| Compound | Space group | Theory | Shear modulus [GPa] | Young's modulus [GPa] | lab value |
|---|---|---|---|---|---|
| In4Zr5 | I4/mmm | DFT-r2SCAN | 42 | 110 | - |
| Bi3SbS6 | R-3m | r²SCAN+rVV10 | 21 | 54 | - |
| ZnRh4NbMg4 | Cmmm | DFT-r2SCAN | 64 | 158 | - |
| La12ScPd11AgSn11 | Amm2 | DFT-r2SCAN | 37 | 96 | - |
| Zr2CO | P63/mmc | DFT-r2SCAN | 126 | 315 | - |
| Ni(HCO3)2 | P21/c | r²SCAN+U | 22 | 57 | - |
| LaBaSiO3N | Pnma | DFT-r2SCAN | 32.9 | 88.9 | - |
| KBaTi4Si8O24 | C2/m | DFT-r2SCAN | 38 | 98 | - |
| Al2Hf7C5 | R-3m | DFT-r2SCAN | 138 | 326 | - |
| Hf2Te3 | P3m1 | r²SCAN+D4 | 27 | 65 | - |
| Ta2Zn2NaF15 | R-3c | DFT-r2SCAN | 11 | 28 | - |
| Ti2PtO6 | P-31m | DFT-r2SCAN | 130 | 332 | - |
| AgBa2AsSe | P63/mmc | r²SCAN+rVV10 | 29 | 73 | - |
| CaYGe2 | Cmcm | DFT-r2SCAN | 24 | 63 | - |
| IrBaSb2 | Cmcm | DFT-r2SCAN | 33 | 85 | - |
| VP2O6 | C2/c | DFT-r2SCAN | 56 | 139 | - |
| ThSr2Si4O12 | P4/nbm | DFT-r2SCAN | 61 | 157 | - |
| Ir5Ho6 | Immm | DFT-r2SCAN | 51 | 134 | - |
| hollandite titanium dioxide | - | r²SCAN+U | 42 | 113 | TiO2 (rutile, P42/mnm): shear modulus 113.1 GPa; TiO2 (tetragonal): Young's modulus 287 GPa (293 K, polycrystal average from single-crystal data) |
| ZrLu4N4 | C2/m | DFT-r2SCAN | 122 | 293 | - |
| TaS2Cl2 | C2/m | r²SCAN+D4 | 18 | 44 | - |
| RhZr2B5 | R-3m | DFT-r2SCAN | 169 | 411 | - |
| Pd6Ge2Bi | P-62m | r²SCAN+rVV10 | 35 | 98 | - |
| CrMo4As4 | I4/m | DFT-PBEsol | 79 | 203 | - |